Simulation summary

Q: What does LDA give for rhombohedral Al3Ga2P2Sb3 [R3m]?
A: The computed widest gap near the Fermi level is 0.270 eV and the computed gap between filled and empty levels is 0.270 eV.

Task: estimate the PBEsol result for a thin (11-20)-oriented layer of CF2Y2 (about 7 Å thick, orientation given in the ordered crystal's axes, with lutetium in place of the outermost yttrium).
Answer: electron affinity 2.12 eV

Task: estimate the r2SCAN result for BaCaTe4 [P4/nbm].
Answer: electron effective mass 0.43 electron masses

Task: estimate the PBEsol result for a silver-on-gold substitution in tetragonal Au2CrPd9 [P4/mmm] (1 of 4 replaced) (remark: not the ground state).
Answer: density of states within about 0.4 eV of the Fermi level 1.199 states/eV per atom, spin polarisation near the Fermi level 20.58 %, net spin moment of the cell 5.828 μB and largest spin moment on one atom 2.675 μB

Task: estimate the r2SCAN result for Ta substituting for Al in Pt2CuAl [P4/mmm] (1 in 8).
Answer: lattice constant a 3.960 Å, lattice constant c 3.553 Å, mean distance from the doped site to its 12 nearest neighbours 2.713 Å and change in volume per atom 1.270 %

Task: estimate the HSE06 result for an arsenic-on-silicon substitution in tetragonal BaRh4Si4 [I4/m] (1 of 12 replaced).
Answer: density of states within about 0.4 eV of the Fermi level 0.252 states/eV per atom

Task: estimate the r2SCAN+D3(BJ)-ATM result for a (010)-oriented surface of orthorhombic AsLaS [Pnma] (d_slab = 5.9 Å).
Answer: work function 4.14 eV

Q: What does r2SCAN give for a (110)-oriented surface of tetragonal Al5Ni3Pt2 [P4/mmm] (d_slab = 4.2 Å)?
A: The mean distance to the nearest neighbour is 2.466 Å, the distance between the film's outermost nuclei is 2.158 Å and the shortest distance between two atoms is 2.426 Å.

Q: What does HSE12s give for a (11-20)-oriented surface of rhombohedral Pt2Si2TiZr [R3m] (d_slab = 8.4 Å) (remark: doubtful: it includes the strain energy of another functional's geometry)?
A: The surface energy is 2.27 J/m².

Task: estimate the PET-OMat-S (machine-learned potential) result for hexagonal BaGePd2 [P63/mmc].
Answer: formation energy -0.65 eV per atom

Q: What does PBEsol give for a (010)-oriented surface of monoclinic Pd5Te [C2/m] (d_slab = 7.9 Å)?
A: The computed band gap is 0.00 eV.
Measurements on bulk Pd5Te (phase not stated) find a band gap of 0 eV (a metal, no gap).

Q: What does LDA give for the (100) surface of Pb3SeTe2 [Pmmn] (8.9 Å film)?
A: The ionization energy is 4.78 eV.